Simulation summary

Task: estimate the r2SCAN+rVV10 result for the reaction AlHMe2 → AlMe2* + H* (dissociative adsorption) on clean Ta(110) (1.23 nm² cell).
Answer: zero-point correction to the reaction energy (from the separated reactants to the product) 0.03 eV